DFT results

fluorinated monoclinic HfO2(-111), with 18.3 F per nm², one impact of a neutral 15 eV Ar atom, incident along the normal, aimed at a point 0.1 Å from the middle of the widest gap between the top atoms, on a line that passes 1.73 Å from F 1.0 Å above the top and 1.85 Å from F 0.3 Å above the top, slab at 0 K by r2SCAN meta-GGA (remark: not checked against measurements; one trajectory, not a mean; too near zero to tell its sign) → net energy change of the relaxed slab plus any departed species at rest, relative to the pristine slab and the free projectile -0.01 eV